## HfN₂Ru (P4/mmm)
GGA-PBEsol results
remark: without LO-TO splitting
highest phonon wavenumber at q = 0 (without LO–TO splitting): 482 cm-1

## ZrMoN2 (P-6m2)
PET-OMAD-S (machine-learned potential) results
remark: without LO-TO splitting
highest phonon wavenumber at q = 0 (without LO–TO splitting): 592 cm-1

## LiMn₂NaSe₄ (Pm)
MACE-MPA-0 (machine-learned potential) results
remark: without LO-TO splitting
highest phonon wavenumber at q = 0 (without LO–TO splitting): 315 cm-1

## Ga₄S₂SeTe (P3m1), biaxial ε_∥ = -2%, (0001) plane
PET-MAD-S 1.6+D3(BJ) (machine-learned potential) results
remark: without LO-TO splitting
highest phonon wavenumber at q = 0 (without LO–TO splitting): 349 cm-1